Simulation summary

When the reaction H2* → 2 H* on Ru(0001) precovered with 0.6 cymene per nm² (1.59 nm² cell, cymene: p-cymene) is calculated with RPBE//rev-vdW-DF2 (remark: the clean surface's cell may differ in width), the energy of the transition state less that on the clean surface, both relative to the gas is 0.04 eV.
When the reaction MoH2Cp2* + O* → MoH2(cyclo[CCHCHCHCH])(Cp)* + OH* on Mo(110) precovered with 11.4 O per nm² (1.75 nm² cell) is calculated with RPBE//rev-vdW-DF2 (remark: the layer has a lower arrangement that the search missed; the layer rearranges into a higher form than its reference, and a lower one may exist; it binds differently on the clean surface; the clean surface's cell may differ in width), the energy of the transition state less that on the clean surface, both relative to the gas is 3.64 eV.